Computed values

formula  space group  system  theory  remark  result  experiment
Al₅PAs₄  I-4  -  DFT-LDA  -  directionally averaged hole effective mass (harmonic mean) 0.252 mₑ  -
Fe  Fm-3m  (111) surface, 5.9 Å film  WC  doubtful  surface formation energy 3.01 J m-2  Fe (Im-3m): mean surface energy = 2.1 J/m² (generally measured just below the melting point)